Calculated properties

NaTl9Te6 (I4/m), H_i center / DFT-r2SCAN (remark: in a cell of 16 atoms) / Eb of one added H atom -0.06 eV / relaxation volume Ω_rel of an interstitial hydrogen atom 23.1 Å3
MgZr2N3 (Pnma), interstitial H / DFT-r2SCAN / Eb of one added H atom -1.35 eV / relaxation volume Ω_rel of an interstitial hydrogen atom 3.1 Å3 / difference in total cell magnetic moment (with minus without one interstitial H atom) 0.00 Bohr magnetons
pyrochlore Sc2Si2O7 (Fd-3m), interstitial H / DFT-r2SCAN / Eb of one added H atom -3.06 eV / relaxation volume Ω_rel of an interstitial hydrogen atom 5.3 Å3 / difference in total cell magnetic moment (with minus without one interstitial H atom) 1 Bohr magnetons
MnNi12Ga2Sb (I4/mmm), H_i center / DFT-r2SCAN / Eb of one added H atom 0.21 eV / relaxation volume Ω_rel of an interstitial hydrogen atom 1.5 Å3 / difference in total cell magnetic moment (with minus without one interstitial H atom) -0.95 Bohr magnetons / net moment loss −ΔM on addition of one H atom 0.95 Bohr magnetons
Ca3Pd15Bi2 (P63/mmc), interstitial H / BEEF-vdW / Eb of one added H atom 0.50 eV / relaxation volume Ω_rel of an interstitial hydrogen atom 2.8 Å3 / difference in total cell magnetic moment (with minus without one interstitial H atom) 0.00 Bohr magnetons
MoIr2 (Pnma), interstitial H / DFT-r2SCAN / Eb of one added H atom -0.65 eV / relaxation volume Ω_rel of an interstitial hydrogen atom 2.1 Å3 / difference in total cell magnetic moment (with minus without one interstitial H atom) 0.00 Bohr magnetons
Ga2Ti5N3 (R-3m), H_i center / DFT-r2SCAN / Eb of one added H atom -0.27 eV / relaxation volume Ω_rel of an interstitial hydrogen atom 0.5 Å3 / difference in total cell magnetic moment (with minus without one interstitial H atom) 0.00 Bohr magnetons
Ti7N8 (R3m), H_i center / DFT-r2SCAN / Eb of one added H atom 0.76 eV / relaxation volume Ω_rel of an interstitial hydrogen atom -0.2 Å3 / difference in total cell magnetic moment (with minus without one interstitial H atom) 0.00 Bohr magnetons
Ba12Pd23B (P3m1), H_i center / DFT-r2SCAN / Eb of one added H atom 0.72 eV / relaxation volume Ω_rel of an interstitial hydrogen atom 0.8 Å3 / difference in total cell magnetic moment (with minus without one interstitial H atom) 0.00 Bohr magnetons
HfTaB4 (R3m), H_i center / DFT-r2SCAN / Eb of one added H atom -0.60 eV / relaxation volume Ω_rel of an interstitial hydrogen atom 1.1 Å3 / difference in total cell magnetic moment (with minus without one interstitial H atom) 0.00 Bohr magnetons
Co7Ga (Fm-3m), H_i center / DFT-r2SCAN / Eb of one added H atom -0.19 eV / relaxation volume Ω_rel of an interstitial hydrogen atom 1.9 Å3 / difference in total cell magnetic moment (with minus without one interstitial H atom) -0.29 Bohr magnetons / net moment loss −ΔM on addition of one H atom 0.29 Bohr magnetons
HoCo2P2 (I4/mmm), H_i center / DFT-r2SCAN (remark: 4f moments left out) / Eb of one added H atom -0.93 eV / relaxation volume Ω_rel of an interstitial hydrogen atom 3.4 Å3 / difference in total cell magnetic moment (with minus without one interstitial H atom) 0.02 Bohr magnetons
Ni3Ge2 (Pnma), H_i center / DFT-r2SCAN / Eb of one added H atom -0.50 eV / relaxation volume Ω_rel of an interstitial hydrogen atom 3.5 Å3 / difference in total cell magnetic moment (with minus without one interstitial H atom) 0.00 Bohr magnetons
Sc2MnRh (Fm-3m), H_i center / DFT-r2SCAN (remark: in a cell of 16 atoms) / Eb of one added H atom 0.37 eV / relaxation volume Ω_rel of an interstitial hydrogen atom 2.0 Å3
Zr4C3 (C2/m), H_i center / DFT-r2SCAN / Eb of one added H atom 0.85 eV / relaxation volume Ω_rel of an interstitial hydrogen atom -0.5 Å3 / difference in total cell magnetic moment (with minus without one interstitial H atom) 0.00 Bohr magnetons
ScAlO3 perovskite (Pnma), interstitial H / DFT-r2SCAN / Eb of one added H atom -3.59 eV / relaxation volume Ω_rel of an interstitial hydrogen atom 3.0 Å3 / difference in total cell magnetic moment (with minus without one interstitial H atom) 1 Bohr magnetons
Sc5RhPd3Cu (P4/nmm), interstitial H / DFT-r2SCAN / Eb of one added H atom 1.03 eV / relaxation volume Ω_rel of an interstitial hydrogen atom 2.1 Å3 / difference in total cell magnetic moment (with minus without one interstitial H atom) -0.84 Bohr magnetons
hafnium diarsenide (HfAs2) (P4/nmm), H_i center / DFT-r2SCAN (remark: in a cell of 12 atoms) / Eb of one added H atom -0.79 eV / relaxation volume Ω_rel of an interstitial hydrogen atom 4.5 Å3
Zr15N16 (P-1), interstitial H / DFT-r2SCAN / Eb of one added H atom -0.53 eV / relaxation volume Ω_rel of an interstitial hydrogen atom 1.3 Å3 / difference in total cell magnetic moment (with minus without one interstitial H atom) 0.00 Bohr magnetons
alpha-diniobium carbide (Pnma), H_i center / DFT-r2SCAN / Eb of one added H atom 0.65 eV / relaxation volume Ω_rel of an interstitial hydrogen atom 1.8 Å3 / difference in total cell magnetic moment (with minus without one interstitial H atom) 0.00 Bohr magnetons
Mn3Fe2Ge3 (P63/mcm), interstitial H / DFT-r2SCAN / Eb of one added H atom -0.24 eV / relaxation volume Ω_rel of an interstitial hydrogen atom -1.2 Å3 / difference in total cell magnetic moment (with minus without one interstitial H atom) -0.92 Bohr magnetons / net moment loss −ΔM on addition of one H atom 0.92 Bohr magnetons
TiNbMoN3 (R3), H_i center / DFT-r2SCAN / Eb of one added H atom -0.97 eV / relaxation volume Ω_rel of an interstitial hydrogen atom 2.4 Å3 / difference in total cell magnetic moment (with minus without one interstitial H atom) 0.00 Bohr magnetons
BiInSn6Te8 (Fm-3m), H_i center / DFT-r2SCAN / Eb of one added H atom -1.15 eV / relaxation volume Ω_rel of an interstitial hydrogen atom 29.0 Å3 / difference in total cell magnetic moment (with minus without one interstitial H atom) 0.00 Bohr magnetons
Ca6Ni16Si7 (Fm-3m), H_i center / DFT-r2SCAN / Eb of one added H atom 1.41 eV / relaxation volume Ω_rel of an interstitial hydrogen atom -2.2 Å3 / difference in total cell magnetic moment (with minus without one interstitial H atom) -0.83 Bohr magnetons